DFT results

## amorphous In-Ga oxide (In:Ga = 1:1), O atom (bonded to 2 In and 1 Ga; 3.21 Å from the defect) at an O vacancy (charge 0; the missing O was bonded to 1 In and 2 Ga; nearest metals Ga at 1.4 Å, Ga at 1.6 Å, In at 2.6 Å, In at 3.8 Å and In at 3.9 Å)
LAK on r2SCAN geometries results
remark: such values missed their lab check; a learned potential made the glass
quadrupole coupling C_Q of ¹⁷O: 5.15 MHz

## low-density a-InGaZnO4 (ρ = 5.53 g/cm³), O atom (bonded to 2 Ga and 1 Zn; 2.66 Å from the defect) at an O vacancy (charge 0; the missing O was bonded to 2 Ga and 2 Zn; nearest metals Ga at 1.2 Å, Zn at 1.8 Å, Zn at 1.9 Å, Ga at 2.6 Å and Ga at 2.9 Å)
HSE06 on r2SCAN geometries results
remark: such values missed their lab check; a learned potential made the glass
quadrupole coupling C_Q of ¹⁷O: 5.27 MHz

## a-InGaZnO (In:Ga:Zn = 2:1:1), O atom (bonded to 1 In, 2 Ga and 1 Zn; 3.06 Å from the defect) at an O vacancy holding one H (charge +1; as H on metal; the missing O was bonded to 2 Ga and 1 Zn; nearest metals Ga at 1.9 Å, Zn at 1.9 Å, Ga at 2.4 Å, Ga at 2.4 Å and Ga at 3.4 Å)
LAK on r2SCAN geometries results
remark: such values missed their lab check; a learned potential made the glass
quadrupole coupling C_Q of ¹⁷O: -1.42 MHz

## amorphous In-Ga-Zn oxide (In:Ga:Zn = 2:3:1), O atom (bonded to 2 Ga and 2 Zn at 1.88 to 2.12 Å), defect-free, quenched sample 1
LAK on r2SCAN geometries results
remark: such values missed their lab check; a learned potential made the glass
quadrupole coupling C_Q of ¹⁷O: -2.93 MHz

## a-InGaZnO (In:Ga:Zn = 1:1:2), O atom (bonded to 2 Ga and 1 Zn; 3.73 Å from the defect) at interstitial H (charge -1; as H on metal; nearest metals Ga at 1.6 Å, Zn at 2.1 Å, Ga at 2.6 Å, Zn at 2.7 Å and Ga at 3.1 Å)
LAK on r2SCAN geometries results
remark: such values missed their lab check; a learned potential made the glass; usually not the lowest form at this charge
quadrupole coupling C_Q of ¹⁷O: 5.09 MHz

## a-InGaZnO (In:Ga:Zn = 1:3:2), O atom (bonded to 3 Ga; 2.57 Å from the defect) at an O vacancy holding two H (charge 0; as two H on metals; the missing O was bonded to 2 Ga and 1 Zn; nearest metals Ga at 1.9 Å, Ga at 2.0 Å, Zn at 2.2 Å, Ga at 3.1 Å and Ga at 3.2 Å)
DFT-r2SCAN results
remark: such values missed their lab check; a learned potential made the glass
quadrupole coupling C_Q of ¹⁷O: 5.45 MHz
field-gradient asymmetry η: 0.51

## a-InGaZnO (In:Ga:Zn = 4:2:3), O atom (bonded to 3 In and 1 Zn; to 2 In and 1 Zn without the defect; 2.99 Å from the defect) at an O vacancy (charge +2; the missing O was bonded to 1 In, 1 Ga and 2 Zn; nearest metals Zn at 2.1 Å, In at 2.5 Å, Ga at 2.6 Å, Zn at 2.7 Å and Zn at 3.5 Å)
DFT-r2SCAN results
remark: such values missed their lab check; a learned potential made the glass; includes a lasting rearrangement of the glass
quadrupole coupling C_Q of ¹⁷O: 2.47 MHz
field-gradient asymmetry η: 0.30

## a-InGaZnO (In:Ga:Zn = 5:1:6), O atom (of a hydroxyl; neighbours Zn at 2.05 Å (which has 4 O), In at 2.37 Å (5 O), In at 2.41 Å (6 O); H at 0.970 Å; 0.97 Å from the defect) at interstitial H (charge -1; as a hydroxyl; nearest metals Zn at 2.4 Å, Zn at 2.5 Å, In at 2.6 Å, In at 2.6 Å and In at 3.1 Å)
HSE06 on r2SCAN geometries results
remark: such values missed their lab check; a learned potential made the glass; it may ionize in a larger cell; metals trap two of the electrons, and in HSE06 such forms are almost never as stable as charge +1; includes a lasting rearrangement of the glass
quadrupole coupling C_Q of ¹⁷O: -6.27 MHz
field-gradient asymmetry η: 0.43

## a-InGaZnO (In:Ga:Zn = 2:2:1), O atom (bonded to 2 In and 1 Ga; to 3 In and 1 Ga without the defect; 3.77 Å from the defect) at interstitial H (charge -1; as a hydroxyl; nearest metals Ga at 2.4 Å, In at 2.4 Å, Zn at 2.5 Å, Zn at 2.7 Å and In at 3.1 Å)
DFT-r2SCAN results
remark: such values missed their lab check; a learned potential made the glass; metals trap two of the electrons, and in HSE06 such forms are almost never as stable as charge +1; includes a lasting rearrangement of the glass
quadrupole coupling C_Q of ¹⁷O: 4.98 MHz
field-gradient asymmetry η: 0.49

## a-InGaZnO (In:Ga:Zn = 1:2:1), O atom (bonded to 2 In and 1 Ga; 3.16 Å from the defect) at interstitial H (charge +1; as a hydroxyl; nearest metals Ga at 2.4 Å, Zn at 2.7 Å, In at 2.7 Å, Ga at 2.8 Å and In at 3.0 Å)
HSE06 on r2SCAN geometries results
remark: such values missed their lab check; a learned potential made the glass
quadrupole coupling C_Q of ¹⁷O: 4.78 MHz

## non-crystalline In-Zn oxide of metal composition In:Zn = 1:1, O atom (bonded to 2 In and 2 Zn; 2.82 Å from the defect) at an O vacancy holding one H (charge -1; as H on metal; the missing O was bonded to 1 In and 3 Zn; nearest metals Zn at 1.8 Å, Zn at 2.1 Å, In at 2.2 Å, Zn at 2.4 Å and Zn at 3.3 Å)
HSE06 on r2SCAN geometries results
remark: such values missed their lab check; a learned potential made the glass; it may ionize in a larger cell; metals trap two of the electrons, and in HSE06 such forms are almost never as stable as charge +1
quadrupole coupling C_Q of ¹⁷O: -2.76 MHz

## a-InGaZnO (In:Ga:Zn = 1:3:6), O atom (bonded to 1 In, 1 Ga and 1 Zn; 2.73 Å from the defect) at interstitial H (charge +1; as a hydroxyl; nearest metals Ga at 2.4 Å, Zn at 2.4 Å, Ga at 2.6 Å, In at 2.9 Å and Ga at 3.1 Å)
HSE06 on r2SCAN geometries results
remark: such values missed their lab check; a learned potential made the glass
quadrupole coupling C_Q of ¹⁷O: 5.63 MHz